Calculated properties

Mo<sub>31</sub>AlO<sub>48</sub> (R3)
functional: r2SCAN+U
compression modulus: 197 GPa

Zr<sub>2</sub>SmN<sub>3</sub> (P6<sub>3</sub>mc)
functional: r2SCAN
compression modulus: 222 GPa

YSr<sub>2</sub>S<sub>3</sub> (P-3m1)
functional: r2SCAN+rVV10
compression modulus: 69 GPa

Tc<sub>2</sub>NiO<sub>8</sub> (P-3)
functional: r2SCAN+U
compression modulus: 16 GPa

V<sub>4</sub>CdMg<sub>3</sub>F<sub>16</sub> (Cmmm)
functional: r2SCAN+U
compression modulus: 103 GPa

CuPdZr<sub>4</sub>Ge<sub>4</sub>P<sub>2</sub>S<sub>2</sub> (P-4m2)
functional: r2SCAN
compression modulus: 137 GPa

In<sub>31</sub>HgO<sub>48</sub> (P-1)
functional: r2SCAN
compression modulus: 167 GPa

Ba6AgS5 (C2/m)
functional: r2SCAN+rVV10
compression modulus: 41 GPa

Mo<sub>12</sub>Ir<sub>3</sub>Bi<sub>5</sub>O<sub>48</sub> (P1)
functional: r2SCAN
compression modulus: 17 GPa

Zr<sub>30</sub>BeIn<sub>4</sub>CBi<sub>18</sub> (P-31m)
functional: r2SCAN
compression modulus: 101 GPa

Mn2VAl (Fm-3m)
functional: r2SCAN
compression modulus: 106 GPa

Zr<sub>2</sub>TlSe<sub>4</sub> (Cmcm)
functional: r2SCAN+rVV10
compression modulus: 65 GPa

W<sub>12</sub>In<sub>11</sub>CuO<sub>48</sub> (Fmmm)
functional: r2SCAN+U
compression modulus: 200 GPa

In<sub>2</sub>CaO<sub>4</sub> (P4<sub>1</sub>22)
functional: r2SCAN
compression modulus: 144 GPa

Na2SeS4 (P21/c)
functional: r2SCAN+rVV10
compression modulus: 18 GPa

Rh<sub>4</sub>BiTe<sub>7</sub> (R3)
functional: r2SCAN
compression modulus: 103 GPa

NiYGe (Pnma)
functional: r2SCAN
compression modulus: 112 GPa

BeAlVO4 (Pnma)
functional: r2SCAN
compression modulus: 225 GPa

Al2Si2O7 (P21/c)
functional: r2SCAN
compression modulus: 186 GPa

IrTi<sub>2</sub>O<sub>6</sub> (P4<sub>2</sub>/mnm)
functional: PBEsol
compression modulus: 240 GPa

Y3Ga3Al2O12 (Ia-3d)
functional: r2SCAN
compression modulus: 180 GPa

InCsF<sub>3</sub> (Fm-3m)
functional: r2SCAN
compression modulus: 38 GPa

AlGaO<sub>3</sub> (R-3)
functional: r2SCAN
compression modulus: 245 GPa

Cu<sub>6</sub>Ni<sub>2</sub>Sm<sub>3</sub>KSi<sub>6</sub>As<sub>2</sub> (P-4m2)
functional: r2SCAN
compression modulus: 70 GPa

Sr<sub>9</sub>C<sub>28</sub>O<sub>6</sub> (P312)
functional: r2SCAN+rVV10
compression modulus: 124 GPa

Ca9W2O9 (P4/nmm)
functional: r2SCAN
compression modulus: 130 GPa

Y3InSe6 (Pnnm)
functional: r2SCAN
compression modulus: 71 GPa

Sc<sub>5</sub>Te<sub>4</sub>Se<sub>4</sub> (C2/m)
functional: r2SCAN+rVV10
compression modulus: 39 GPa

Ba4AgPd2O6Br2 (I4/mmm)
functional: r2SCAN+rVV10
compression modulus: 71 GPa

Zr<sub>2</sub>Hf<sub>2</sub>C<sub>3</sub> (C2/m)
functional: r2SCAN
compression modulus: 185 GPa

AlNi<sub>9</sub>Si<sub>2</sub> (P-3m1)
functional: r2SCAN
compression modulus: 228 GPa

Ti<sub>5</sub>H<sub>4</sub>S<sub>2</sub> (I4/mmm)
functional: PBEsol
compression modulus: 107 GPa